TASK on r2SCAN+rVV10 geometries run on 2H-WS2 (P63/mmc) with N on 1% of the S sites (3.7×10²⁰ cm⁻³), bulk layered crystal, periodic array of neutral dopants, at the undoped r2SCAN+rVV10 lattice, no spin-orbit coupling (remark: not checked against measurements) finished: doping-induced valence band edge shift (aligned at the host cores) = 0.111 eV, spectral weight P_Km(k) of the valence band edge state = 86 %, fraction of the valence band edge state on nitrogen = 3.8 %, doping-induced conduction band edge shift (aligned at the host cores) = 0.028 eV, spectral weight retained by the conduction band edge = 97 %, N contribution to the conduction band minimum = 0.1 %